Simulation summary

1. bare Ta(110), surface Ta atom (bonded to H and 10 Ta, and to P of the adsorbate; 0.1 Å above the adsorbate-free surface's top heavy atom; Ta-Ta 2.78 to 3.55 Å, Ta-adsorbate P 2.43 Å; one of 2 alike) beside reacted PH3 (split into P (on Ta) and 3 × H (on Ta)), coverage 0.81 per nm²: r2SCAN+rVV10 (remark: other products may be lower) Ta–H bond length 2.05 Å